Simulation summary

Formula; Space group; Method; Hole mass (along b) [m_e]; Hole mass (along a) [m_e]; Hole mass (normal to the ab plane) [m_e]
Na2CdNiF6; P21/c; r2SCAN+U; 1.2; 1.5; 45